Within r2SCAN+rVV10, the band of the Hf-O stretch of OH bonded to Hf (mixed with the bend of OH bonded to Hf; the lower in wavenumber of 2 such; one mode per cell) at the reacting site before the step Hf-O-H* + SiMe3(NMe2) → Hf-O-SiMe3* + HNMe2 (earlier: HfCl4 binds at O-H and loses Cl as HCl, then H2O replaces the grafted group's Cl with OH, releasing HCl (three times)) on hydroxylated α-cristobalite SiO2(101) (single silanols, 4.9 OH/nm²) (cell area 1.6 nm²) (remark: less sure, as it couples to atoms that were held) is found to have a share of the named motion in the band of 55 %.
An ordered monolayer of the phosphonic acid C7H9O3P (R-PO(OH)2 → RPO3H* + H*, R = benzyl, H* on a surface anion) on pristine (110) surface of rutile TiO2 (packing density 2.61 molecules/nm², 1 per supercell) was studied in BEEF-vdW on rev-vdW-DF2 geometries (remark: not checked against measurements; sensitive to the slab's thickness), where its reaction energy per molecule (from the uncoated surface and the gas, negative if favourable) equals -2.17 eV.